{"formula": "KScPuCl6", "sg": "P-31c", "xc": "r2SCAN+rVV10", "hole effective mass in the ab plane [m_0]": 23}
{"formula": "monoclinic Sb₄O₅Br₂", "sg": "P2₁/c", "xc": "r2SCAN shifted to the HSE06 gap", "principal refractive index at 589 nm (axis inclined 30° to c)": 2.25, "refractive index at 589 nm in a direction 21° from the a axis": 2.30, "b-axis refractive index at 589 nm": 2.38}
{"formula": "monoclinic CaNb₁₀O₁₈", "sg": "Pc", "xc": "r²SCAN", "computed band gap [eV]": 0.37}
{"formula": "tetragonal Mg₄ZrAu₅", "sg": "P4/mmm", "xc": "r²SCAN", "nearest-neighbour Mg–Au distance [angstrom]": 2.83, "nearest-neighbour Zr–Au distance [angstrom]": 2.96}
{"formula": "rhombohedral Ce₂H₄S", "sg": "R3̄m", "xc": "r2SCAN shifted to the HSE06 gap", "direct absorption edge (α = 10 μm⁻¹) [eV]": 2.74, "direct absorption coefficient at 589 nm [per μm]": 0.00}
{"formula": "monoclinic YNi₃ZnAl", "sg": "P2/m", "xc": "r²SCAN", "bulk modulus B [GPa]": 134}
{"formula": "tetragonal Hf₄Co₃Al₁₆", "sg": "P4/mmm", "xc": "r²SCAN", "atomic volume [Å³ per atom]": 15.9}
{"formula": "orthorhombic TbDyAg₂S₄", "sg": "Cmm2", "xc": "r²SCAN", "energy separation between the two highest valence bands [eV]": 0.43}
{"formula": "monoclinic Sr₂InTaO₆", "sg": "P2₁/c", "xc": "r2SCAN+SOC", "energy separation of the spin-split valence bands [meV]": 0.00, "spin-splitting parameter α of the valence band [eV Å]": 0.00, "conduction-band spin splitting [meV]": 0.00, "spin-splitting parameter α of the conduction band [eV Å]": 0.00}
{"formula": "cubic MgAg₂Cd", "sg": "Fm3̄m", "xc": "r²SCAN", "unscreened Drude plasma frequency ħω_p [eV]": 8.76, "lowest plasmon energy [eV]": 7.62, "plasmonic FOM (−Re ε/Im ε) at 633 nm": 1.7, "solar absorptivity of the opaque material [%]": 19, "visible transmittance T_vis at a film thickness of 10 nm [%]": 37, "mean imaginary part of the interband dielectric function from 800 to 2500 nm": 5.3}
{"formula": "RbTl2NpCl6", "sg": "R3", "xc": "r2SCAN+rVV10", "formation energy [eV atom⁻¹]": -1.91}
{"formula": "orthorhombic Li₂Ge₄O₉", "sg": "Pca2₁", "xc": "r2SCAN shifted to the HSE06 gap", "direct absorption edge (α = 1 μm⁻¹) [eV]": 5.24, "computed absorption onset relative to the band gap [eV]": 0.35, "direct absorption edge (α = 10 μm⁻¹) [eV]": 6.20, "direct absorption coefficient at 589 nm [per μm]": 0.00, "theoretical maximum power conversion efficiency of a 0.5 μm thick solar cell from direct absorption [%]": 0.0}